[DFT-r2SCAN] amorphous InGaZnO4 of low density (5.24 g/cm³), O atom (bonded to 1 In, 1 Ga and 1 Zn; to 1 In, 1 Ga and 2 Zn without the defect; 3.31 Å from the defect) at interstitial H (charge +1; as a hydroxyl; nearest metals In at 2.4 Å, In at 2.6 Å, Ga at 2.9 Å, Ga at 3.0 Å and Zn at 3.2 Å) (remark: not checked against measurements; a learned potential made the glass; without the cell's charged background, about 0.2 eV higher per unit of positive charge; with the core hole its sign may differ): initial-state O 1s core-level binding energy shift relative to the O average in the defect-free film = -0.25 eV, initial-state O 1s core-level binding energy shift relative to the same atom in the defect-free structure = -0.10 eV